DFT results

HSE06 + transition-state theory with r2SCAN prefactors predicts that an O vacancy in amorphous InGaZnO4 (168-atom sample no. 2) (remark: a learned potential made the glass; not checked against measurements) has an activation energy of the defect's diffusivity at charge +2, 100 to 400 °C of 1.13 eV and a base-10 logarithm of the diffusivity prefactor D0 in cm²/s in the +2 charge state, 100–400 °C of -2.1.

HSE06 hybrid DFT predicts that wz-Al0.75Sc0.25N:Zn,Zr with 4.17% Zn and 4.17% Zr as percentages of all cation sites (zero pressure, one Al32Sc12Zr2Zn2N48 SQS) (remark: the same calculation in r2SCAN+rVV10 missed its lab check) has a kt² of 18.0 %.

r2SCAN meta-GGA gives Mg on Ga's site near the interface of amorphous Al2O3 on amorphous InGaZnO4 (2.3 Å into the amorphous InGaZnO4 from interface 1) (remark: one site in one model; a metastable level in HSE06; the glass itself may hold the carrier; includes a wider rearrangement of the stack; the same calculation in HSE06 missed its lab check) a +1/0 trap level above the valence band edge of amorphous InGaZnO4 of 0.91 eV.

HSE06 hybrid DFT predicts that wurtzite Al0.67Sc0.33N with Ca on 4.17% of the cation sites and O on 4.17% of the anion sites (zero pressure, one Al30Sc16Ca2N46O2 SQS) (remark: not checked against measurements) has a unit-cell dimension a of 3.304 angstrom and a cell length c of 4.953 angstrom.

transition-state theory on rev-vdW-DF2//r2SCAN+rVV10 predicts that the reaction C3H9OSi* + H2 → C3H10OSi + H* at a full inhibitor layer of (dimethylamino)trimethylsilane (bound by SiMe3(NMe2) + H* → SiC3H9* + C2H7N; 2.5 per nm²) on amorphous HfO2 with 6.7 OH per nm² (1.19 nm² cell, gas at 10 Pa) (remark: r2SCAN+rVV10 missed its lab check on layers' densities and losses; one patch of a glass that a learned potential made) has a log10(net TOF / s⁻¹) at 150 °C, without competing reactions of -17.0, a log10(net TOF / s⁻¹) at 250 °C, without competing reactions of -13.3, a log10(net TOF / s⁻¹) at 350 °C, without competing reactions of -10.9 and a log10(net TOF / s⁻¹) at 450 °C, without competing reactions of -9.1.

ωB97M-V/SMD//B3LYP-D4 gives the intermediate in the aqueous oxidation of the Si-H bond of SiH2F-H by HO2⁻ (3 further explicit waters, etchant at 1 mol/L, multistep oxidation; at this point: adduct) a WBI of the Si–H bond to the leaving group of 0.89, an intrinsic atomic orbital partial charge on the central silicon atom of 1.08 e, an intrinsic atomic orbital (IAO) charge of the departing hydrogen of -0.23 e and a Wiberg bond order of the new Si–O bond of 0.47.

ωB97X-D3(BJ) gives the reactant complex of the gas-phase ligand exchange Co(CH2CHCH2)(CO)3 + BH3 → CoH(CO)3 + BH2CH2CHCH2 (singlet) a B-C bond distance (bond that forms during the reaction) of 3.18 angstrom and a B-C Mayer bond order (bond formed by the reaction) of 0.00.

HSE06 hybrid DFT gives a Si dangling bond (backed by two Si and one O) with Al in place of the Si near the interface of HfO2/SiO2 on Si(001) (interface 1 (SiO2 on the upper Si(001) face), 0.6 Å into the Si) (remark: one site in one model; a hybrid's energy for a metal is a doubtful reference; not checked against measurements) a passivation reaction energy (negative if exothermic) exchanging atoms with fcc Al and Si (Fermi level at mid-gap of Si) of -0.91 eV.

optB88-vdW//rev-vdW-DF2 predicts that CH3CH2NHCH3(ads) on Ir(111) (remark: the same calculation in rev-vdW-DF2 missed its lab check on binding energies) has a ΔG_ads (harmonic approximation, 200 °C, 10 Pa) of -0.23 eV, a ΔG_ads (harmonic approximation, 300 °C, 10 Pa) of 0.04 eV and a ΔG_ads (harmonic approximation, 400 °C, 10 Pa) of 0.31 eV.

RPBE gives Ta-site W in tantalum disilicide (P6222) (remark: not checked against measurements) a relative formation energy of W (most stable site = 0) under extreme Ta-rich conditions, at which a native defect forms at no energy cost of 0.15 eV, a relative formation energy of W (most stable site = 0) under extreme Si-rich conditions, at which a native defect forms at no energy cost of 0.00 eV and a formation energy relative to the most stable W site, at the midpoint of the chemical potential range of 0.00 eV.

r2SCAN meta-GGA predicts that the O self-interstitial paired with H at an interstitial site in monoclinic zirconium(IV) oxide (charge +1, at a 3-fold site of O, C1 symmetry, local vibrational mode: the 3rd highest of 3, a bend or wag of H across its bond to O) has a proportion of the vibrational mode's kinetic energy localised on the hydrogen of the defect of 0.73, a fraction of the mode's kinetic energy on one O atom 1.48 Å from the defect O atom of 0.07, a proportion of the vibrational mode's kinetic energy localised on the oxygen of the defect of 0.07 and a normalized kinetic energy distribution (KED) weight in the mode for a neighboring O atom 0.97 Å away from the defect's H of 0.07.

r2SCAN+rVV10 gives the reaction GeH2(g) → GeH2* (addition to dangling bonds; the Ge atom bridges the two sites) at neighbouring atoms of two dimers in one row (bare Si and bare Si) on 2×1-reconstructed clean Si(001) (2.36 nm² surface cell) (remark: this method missed its lab check on barriers; a barrierless path may exist; a lower path may exist; a state with two lone dangling bonds may have a lower, spin-polarized form) a surface reaction barrier from the adsorbed reactant, E_act of 1.01 eV, an ETS relative to separated reactants of -2.10 eV and a ΔE‡_rev of 1.02 eV.

LC-ωPBE-D3(BJ)/SMD//B3LYP-D4 predicts that the aqueous Si–Ge cleavage reaction between HF2⁻ and Si(OSiH3)2(GeH3)-GeH3 (a molecular model of SiGe with a native oxide overlayer) (with 3 extra explicit water molecules and 1 M etchant, via an associative route) (remark: this method missed its lab check; the change with temperature is unreliable; ωB97M-V's barriers for Ge and SiGe are far above those from measured etch rates) has a log10 of the Eyring rate constant per bond (s⁻¹) at 80 °C and 1 M etchant of 1.6.

LAK on r2SCAN geometries gives a Zn atom (bonded to 4 O at 1.94 to 2.07 Å) in a-InZnO (In:Zn = 1:3) (non-defective cell, melt-quench realization 4) (remark: such values missed their lab check; a learned potential made the glass; the sign means little, as η is near 1) a ⁶⁷Zn quadrupole coupling constant (C_Q) of -12.7 MHz.

HSE06 (relaxed in HSE06) gives F on O's site in amorphous In-Ga-Zn oxide (In:Ga:Zn = 1:1:4) (mean over sites) (remark: a learned potential made the glass; not checked against measurements; some of its traps are shallow in r2SCAN, and may ionise in a larger cell) a transition level ε(1+/1-) measured down from the CBM of -0.70 eV.

ωB97M-V/SMD//B3LYP-D4 gives the first transition state for Ga–As bond cleavage in Ga(OH)2(H2O)-AsH2 (GaAs cluster model) by H3PO4 in water (no further explicit waters, etchant at 1 mol/L, a path on which the metal first binds the new group; at this point: Ga-O forms) a WBI of the Ga–As bond to the leaving group of 1.01, an intrinsic atomic orbital partial charge on the central gallium atom of 1.06 e, an intrinsic atomic orbital (IAO) charge of the departing arsenic of -0.06 e and a bond order (Wiberg) of the nascent Ga–O bond of 0.12.